Calculated properties

[r2SCAN meta-GGA] orthorhombic iron uranium selenide FeUSe3 (Cmcm, #63): maximum local spin magnetic moment μ_spin within a sphere = 3.36 μ_B, ΔE (lowest non-altermagnetic order minus lowest altermagnetic order) = -5.1 meV per magnetic atom
[r2SCAN meta-GGA] CuAl2-type FeGe2: maximum local spin magnetic moment μ_spin within a sphere = 2.08 μ_B [expt.: ordered moment = 1 μB (for Fe, 4.2 K, approximate)]
[r2SCAN+U+rVV10] monoclinic VCs2Cl4F2 (C2/m, #12): maximum local spin magnetic moment μ_spin within a sphere = 0.75 μ_B
[r2SCAN+U] Ba2PbNpO6 (C2/m): maximum local spin magnetic moment μ_spin within a sphere = 1.10 μ_B
[r2SCAN meta-GGA] monoclinic lanthanum manganese carbide La2Mn2C3 (C2/m, #12): maximum local spin magnetic moment μ_spin within a sphere = 1.69 μ_B
[r2SCAN+U] monoclinic Co2LiP3O10 (P21/m, #11): maximum local spin magnetic moment μ_spin within a sphere = 2.64 μ_B, ΔE (lowest non-altermagnetic order minus lowest altermagnetic order) = -1.5 meV per magnetic atom
[r2SCAN meta-GGA] orthorhombic yttrium iron silicide Y2FeSi2 (Immm, #71): maximum local spin magnetic moment μ_spin within a sphere = 2.46 μ_B
[r2SCAN+rVV10] trigonal iron niobium sulfide FeNb2S4 (P-3m1, #164): maximum local spin magnetic moment μ_spin within a sphere = 3.14 μ_B
[r2SCAN meta-GGA] hexagonal Nb-Fe-Ni compound Nb2Fe3Ni (P63/mmc, #194): maximum local spin magnetic moment μ_spin within a sphere = 2.40 μ_B
[r2SCAN+U] monoclinic WNiCaSrO6 (Pc, #7): maximum local spin magnetic moment μ_spin within a sphere = 1.71 μ_B, ΔE (lowest non-altermagnetic order minus lowest altermagnetic order) = -9.3 meV per magnetic atom
[r2SCAN meta-GGA] Ti4CoGa3 (P4/mmm): maximum local spin magnetic moment μ_spin within a sphere = 1.22 μ_B
[r2SCAN+U] monoclinic calcium cobalt oxide Ca3Co2O7 (Cc, #9): maximum local spin magnetic moment μ_spin within a sphere = 2.25 μ_B, ΔE (lowest non-altermagnetic order minus lowest altermagnetic order) = -47 meV per magnetic atom
[r2SCAN+U] monoclinic cesium copper mercury fluoride Cs3CuHg2F9 (C2/m, #12): maximum local spin magnetic moment μ_spin within a sphere = 0.79 μ_B
[r2SCAN+U] BiNiNbO5 (P-1): maximum local spin magnetic moment μ_spin within a sphere = 1.71 μ_B
[r2SCAN+U] Li2V2F7 (P-1): maximum local spin magnetic moment μ_spin within a sphere = 1.88 μ_B
[r2SCAN meta-GGA] K2RaIrO4 (I-4m2): maximum local spin magnetic moment μ_spin within a sphere = 1.16 μ_B